Ca<sub>2</sub>ZrS<sub>4</sub> in Pbam / r2SCAN (remark: without LO-TO splitting) / highest zone-center phonon frequency 340 cm⁻¹